Calculated properties

Calculations on Co3In2Ge2 (space group C2/m) with r²SCAN yield a Co–Ge nearest-neighbor distance of 2.33 Å and a Co–In nearest-neighbor distance of 2.59 Å.

Calculations on Rb$_{6}$PuI$_{8}$ (space group #148) with r²SCAN+U yield an opposite-spin valence band edge below the VBM of 3.14 eV and a spin splitting between the conduction band edges of 0.11 eV.

With r²SCAN+rVV10, we obtain for CsAuPaTe3 (space group Cmcm) an avg. Bader vol. (Cs) of 37.9 Å3, an avg. Bader vol. (Au) of 26.4 Å3, an avg. Bader vol. (Pa) of 22.7 Å3 and an avg. Bader vol. (Te) of 42.1 Å3.

With r²SCAN, we obtain for La$_{2}$Rh$_{4}$GaSb$_{3}$ (space group #115) a second-order elastic constant C$_{11}$ of 179 GPa, a second-order elastic constant C$_{12}$ of 73.3 GPa, a second-order elastic constant C$_{13}$ of 112 GPa, a second-order elastic constant C$_{33}$ of 182 GPa, a second-order elastic constant C$_{44}$ of 48.1 GPa and a second-order elastic constant C$_{66}$ of 20.2 GPa.

Calculations on CsNa$_{2}$Fe$_{3}$(P$_{2}$O$_{7}$)$_{2}$Cl (space group #15) with r²SCAN+U yield a conduction-band density-of-states effective mass of 17 m0, a N$_{c}$ at 300 K of 1.8e+21 cm⁻³, a CB1–CB2 separation within the CBM spin channel of 0.00 eV, a hole DOS effective mass of 23 m0, a valence-band effective DOS at 300 K of 2.8e+21 cm⁻³ and an E(VB) − E(VB−1) in the spin channel of the valence-band maximum of 0.00 eV.

With r²SCAN+rVV10, we obtain for CsCrP$_{2}$O$_{2}$Se$_{4}$S (space group #5) a P–O nearest-neighbor distance of 1.57 Å, a Cr–O nearest-neighbor distance of 2.02 Å, a P–Se nearest-neighbor distance of 2.22 Å, a P–S nearest-neighbor distance of 2.26 Å, a first-neighbor distance r(Se–Se) of 2.28 Å and a Cs–O nearest-neighbor distance of 3.31 Å.

Calculations on Sr$_{3}$Pt$_{2}$P$_{3}$ (space group #63) with r²SCAN yield a Pt 5d electron count per atom (filled states) of 9.2, a centre of gravity of the occupied Pt 5d states with respect to the Fermi energy of -3.40 eV, a P 3p electron count per atom (filled states) of 4.2 and a centre of gravity of the occupied P 3p states with respect to the Fermi energy of -3.27 eV.

Calculations on TiV8 (space group I4/mmm) with r²SCAN yield a density of states at the Fermi energy of 1.11 per eV per atom.

Calculations on yttrium oxide (space group #11) with r²SCAN yield an Y–O nearest-neighbor distance of 2.19 Å.

With r²SCAN+U shifted to the HSE06 gap, we obtain for MnV$_{2}$O$_{4}$ (space group #14) a calculated optical absorption onset relative to E$_{g}$ of 0.14 eV, a photon energy hν at the 10 per micron onset of direct absorption of 2.94 eV, a direct absorption coefficient at 589 nm of 0.00 per μm and an ideal solar cell efficiency for a 0.5 μm thick absorber with direct absorption only of 8.0 %.

Calculations on Li$_{4}$AgGaAl$_{2}$ (space group #115) with r²SCAN yield a formation energy per atom of -0.29 eV per atom.

Calculations on C$_{23}$H$_{22}$O$_{5}$ (space group #1) with r²SCAN+rVV10 yield a formation energy per atom of -0.21 eV per atom.

With r²SCAN+rVV10, we obtain for Ba$_{6}$Zn$_{2}$Ga (space group #69) a modulus of rigidity of 9.7 GPa, an E-modulus of 24.1 GPa, a Poisson's ratio of 0.25, a D$_{calc}$ of 4.45 g/cm³, a bulk modulus B of 15.3 GPa and a universal anisotropic index of 0.69.

Calculations on YIrB$_{4}$ (space group #55) with r²SCAN yield a formation energy per atom of -0.65 eV per atom.

Calculations on Ti6Nb2Mo (space group P-3m1) with r²SCAN yield a site-projected magnetic moment of Nb of -0.21 μ_B and a site-projected magnetic moment of Mo of -0.40 μ_B.

With r²SCAN, we obtain for SrPtGa6 (space group P4/mmm) an average net Bader charge per Sr atom of 1.36 e, an average net Bader charge per Pt atom of -1.38 e and an average net Bader charge per Ga atom of 0.00 e.